LiBiF6 (R-3) by r2SCAN → static dielectric constant κ 5.8
YB6 (Pm-3m) by r2SCAN → average phonon frequency of the Y atoms 59 cm^-1, average phonon frequency of the B atoms 699 cm^-1
lithium niobium oxide Li$_3$NbO$_4$ (P2/c, #13), mobile electrons by r²SCAN+SOC → highest power factor normalised by the relaxation time at room temperature 14 ×10¹⁰ W/(m K² s), highest power factor normalised by the relaxation time at 600 K 24 ×10¹⁰ W/(m K² s), highest power factor normalised by the relaxation time at 900 K 26 ×10¹⁰ W/(m K² s)
TeSe$_3$O (P1, #1) by r²SCAN and r²SCAN+rVV10 (remark: signs depend on the cell's orientation) → r$_{11}$^el 7.53 pm/V, r$_{32}$^el 1.79 pm/V, r$_{42}$^el -0.48 pm/V, r$_{22}$^el 0.06 pm/V, r$_{43}$^el 2.14 pm/V, r$_{62}$^el 0.14 pm/V
yttrium vanadium oxide Y$_2$VO$_5$ (C2/c, #15), at 600 K by r²SCAN+U → isochoric volumetric heat capacity 2.74 MJ/(m³ K)
potassium palladium selenide K$_2$PdSe$_2$ (Immm, #71), mobile electrons by HSE06+SOC → Seebeck coefficient (1e+18 cm⁻³ doping, 300 K) -602 μV K⁻¹, Seebeck coefficient (1e+19 cm⁻³ doping, 300 K) -404 μV K⁻¹, Seebeck coefficient (1e+20 cm⁻³ doping, 300 K) -210 μV K⁻¹, Seebeck coefficient (1e+21 cm⁻³ doping, 300 K) -47 μV K⁻¹
CaPtGe2 (Immm) by r²SCAN+SOC (remark: The undoped crystal's own electrons and holes change the coefficient by 10 μV/K or more up to 10²¹ per cm³ at 300 K, up to 10²¹ at 600 K and up to 10²¹ at 900 K, and the second set's often at heavier doping and lower temperature too. Those values, of which some even have their sign reversed, hang on the overlap, and on giving electrons and holes the same relaxation time. HSE06 gives these bands no gap) → a-axis electrical conductivity per relaxation time σ/τ of the undoped material at room temperature 430 ×10¹⁸ per Ω m s, a-axis electrical conductivity per relaxation time σ/τ of the undoped material at 600 K 430 ×10¹⁸ per Ω m s, a-axis electrical conductivity per relaxation time σ/τ of the undoped material at 900 K 430 ×10¹⁸ per Ω m s, σ$_b$/τ (undoped, 300 K) 110 ×10¹⁸ per Ω m s, σ$_b$/τ (undoped, 600 K) 110 ×10¹⁸ per Ω m s, σ$_b$/τ (undoped, 900 K) 110 ×10¹⁸ per Ω m s
thallium dysprosium selenide TlDySe$_2$ (R$\bar{3}$m, #166), hole transport by r²SCAN+SOC → Seebeck coefficient (1e+18 cm⁻³ doping, 300 K) 336 μV K⁻¹, Seebeck coefficient (1e+19 cm⁻³ doping, 300 K) 154 μV K⁻¹, Seebeck coefficient (1e+20 cm⁻³ doping, 300 K) 45 μV K⁻¹
silver cadmium aluminum telluride AgCdAlTe$_3$ (Cm, #8) by r²SCAN+rVV10 and r²SCAN (remark: signs depend on the cell's orientation) → piezo constant e31 -0.03 C/m2, piezo constant e32 0.07 C/m2, piezo constant e33 -0.04 C/m2, piezo constant e35 -0.07 C/m2
GeS (P6$_3$mc, #186), at 600 K by r²SCAN+rVV10 → median speed of heat-carrying phonons along the lowest-κ direction 1.4 km s⁻¹, median τ of heat-carrying phonons along the direction of lowest κ 1.4 ps
lithium samarium germanide Li$_2$Sm$_2$Ge$_3$ (Cmcm, #63) by r2SCAN → room-temperature resistivity 67.0 uOhm cm
CdInSbTe (R3m, #160) by r²SCAN+rVV10 and r²SCAN → average longitudinal optical (LO) phonon energy 21 meV